DFT results

| Compound | Space group | Theory | CBM spin splitting [eV] |
|---|---|---|---|
| monoclinic VFe2Br6 | P2/m | r²SCAN+rVV10 | 1.35 |
| orthorhombic CrCuCsF6 | Imma | r²SCAN+rVV10 | 0.00 |
| Li7Fe9O16 | P222 | r²SCAN+U | 0.04 |
| monoclinic CrCsCl3 | C2/c | r2SCAN | 0.00 |
| cubic Cr2CoSe4 | Fd-3m | r2SCAN | 0.60 |
| alpha-NaFeO2 | R-3m | r²SCAN+U | 0.00 |
| rhombohedral IrNiSr2O6 | R-3 | r2SCAN | 0.00 |
| monoclinic CrNa2F4 | P2_1/c | r2SCAN | 0.03 |